We ran DFT-LDA on a sheet of W2S3Se (+3% uniaxial strain along a shortest lattice vector) and found that its a-axis length is 3.247 Å, its b is 5.419 Å, its average nearest-neighbor distance ⟨d_NN⟩ is 2.394 Å, its thickness t measured between outermost atomic centres is 3.244 Å, its shortest S–neighbor distance in the first coordination shell is 2.367 Å and its maximum first-shell S–neighbour separation r_max is 2.405 Å.